DFT results

[vdW-DF-cx] W2Nb (Fmmm), (100) facet, 4.8 Å film: work function = 4.1 eV
[DFT (PBEsol)] MgZnSe2 (P4/mmm), (110) surface, 8.2 Å film (remark: doubtful: the k-mesh, or the interpolation on it, may be too coarse): work function = 5.1 eV
[DFT-LDA] Hf2Si, (101)-oriented film, about 10 Å thick, with Ga for the outermost Si: work function = 3.9 eV
[vdW-DF2] SnCuO2 (P4mm), two-dimensional structure, 2 layers (remark: doubtful): work function = 5.6 eV
[r2SCAN meta-GGA] Si-II, (001) facet, 10.6 Å film: work function = 4.4 eV; vs experiment: Si (Fd-3m): work function 4.8 eV (single crystal, (001) face, clean 2x1 reconstructed surface, doping below 1e18 cm-3, photoemission yield spectroscopy)
[DFT-LDA] Cr3VB3C (Amm2), (010) facet, 5.9 Å film (remark: doubtful): work function = 4.6 eV
[DFT (PBEsol)] Cu, (0001)-oriented film, about 14 Å thick, with Co for the outermost Cu: work function = 5.3 eV
[DFT (PBE)] RuMoSr2O6 (I4/m), (100) facet, 5.6 Å film: work function = 4.2 eV
[r2SCAN+rVV10] VMoWS6 (Cm), two-dimensional structure, 2 layers: work function = 6.0 eV
[DFT (PBE)] TaSiC2 (P3m1), (11-20) surface, 8.0 Å film: work function = 3.9 eV
[DFT (PBE)] HfSe2, Br dopant on a Se site (BrSe) in a sheet, 4.17% Br: work function = 4.9 eV
[r2SCAN meta-GGA] SbTe2I (Pmma), (001) surface, 11.3 Å film: work function = 5.1 eV
[DFT (PBE)] CuPtCo (P3m1), (11-20) facet, 6.6 Å film: work function = 4.7 eV
[DFT (PBEsol)] NbHfSe4, Br dopant on a Se site (BrSe) (next to 1 Hf and 2 Nb) in a sheet, 12.5% Br (remark: doubtful: the cells may differ in a second way, such as a distortion that only some of them made, so their differences needn't come from the stated change): work function = 5.2 eV
[PW91] Pb2Mo (P6_222), (0001) facet, 12.6 Å film (remark: doubtful: the cell's symmetry or starting geometry may have kept it from a lower structure): work function = 3.9 eV
[DFT (PBEsol)] Ti2CN (R-3m), (11-20) facet, 4.5 Å film: work function = 3.9 eV